{"compound": "CoAg2Mo", "space_group": "Cmcm", "method": "MACE-MPA-0 (machine-learned potential)", "remark": "without LO-TO splitting", "top optical phonon [cm-1]": 222}
{"compound": "RhCr2Ta3", "space_group": "P4/mmm", "method": "SevenNet-l3i5 (machine-learned potential)", "remark": "without LO-TO splitting", "top optical phonon [cm-1]": 261}
{"compound": "Cr7Si", "space_group": "I4/mmm", "method": "MACE-MPA-0 (machine-learned potential)", "remark": "without LO-TO splitting", "top optical phonon [cm-1]": 355}
{"compound": "C3H9Br2IS", "space_group": "C2/c", "method": "HSE06", "remark": "without LO-TO splitting", "top optical phonon [cm-1]": 3179}
{"compound": "Ti4Ta3", "space_group": "I4/mmm", "method": "r2SCAN", "remark": "doubtful: it relaxed to a cell whose proportions differ from the given one's by over 8%; without LO-TO splitting", "top optical phonon [cm-1]": 218}
{"compound": "Ta3GeN", "space_group": "Cmcm", "method": "PET-OMat-S (machine-learned potential)", "remark": "without LO-TO splitting", "top optical phonon [cm-1]": 648}
{"compound": "AgSi2AsP2", "space_group": "Cc", "method": "PET-OMat-S (machine-learned potential)", "remark": "without LO-TO splitting", "top optical phonon [cm-1]": 487}
{"compound": "Ir2UGe2", "space_group": "I4/mmm", "method": "r2SCAN", "remark": "not the ground state; doubtful; without LO-TO splitting", "top optical phonon [cm-1]": 297}
{"compound": "PbAu5Ge", "space_group": "P4/mmm", "method": "HSE06", "remark": "without LO-TO splitting", "top optical phonon [cm-1]": 162}
{"compound": "Ga3ScC3", "space_group": "P63/mmc", "method": "PET-OMat-S (machine-learned potential)", "remark": "without LO-TO splitting", "top optical phonon [cm-1]": 658}
{"compound": "SnBe2GePAs3", "space_group": "P1", "method": "PET-OMat-S (machine-learned potential)", "remark": "without LO-TO splitting", "top optical phonon [cm-1]": 556}
{"compound": "Zn3Cd2SSe4", "space_group": "R3m", "method": "Stillinger-Weber (force field)", "remark": "without LO-TO splitting", "top optical phonon [cm-1]": 423}
{"compound": "AgNa2RbO2", "space_group": "I4/mmm", "method": "MACE-MPA-0 (machine-learned potential)", "remark": "without LO-TO splitting", "top optical phonon [cm-1]": 497}
{"compound": "SnSc3N2", "space_group": "P63/mmc", "method": "HISS", "remark": "without LO-TO splitting", "top optical phonon [cm-1]": 570}
{"compound": "NiV11", "space_group": "Immm", "method": "PBEsol", "remark": "without LO-TO splitting", "top optical phonon [cm-1]": 307}
{"compound": "Bi2SnIn5AsTe", "space_group": "P1", "method": "MACE-MPA-0 (machine-learned potential)", "remark": "without LO-TO splitting", "top optical phonon [cm-1]": 188}